Calculated properties

DFT-r2SCAN gives MnCoSn in Cmcm a density of 8.36 g/cm3. In experiments on MnCoSn (Ni2In type, P63/mmc), the density is 9.17 g/cm³ (295 K, X-ray density, X-ray powder diffraction). DFT-r2SCAN predicts that Al2SiO4F2 in Fdd2 has a magnetic moment per atom of 0.00 μ_B/atom. DFT-r2SCAN predicts that Tl<sub>4</sub>SnS<sub>4</sub> in P-42<sub>1</sub>c has a magnetic moment per atom of 0.00 μ_B/atom. DFT-r2SCAN gives ScMoB3 in Cmcm a calculated band gap E<sub>g</sub> of 0.00 eV.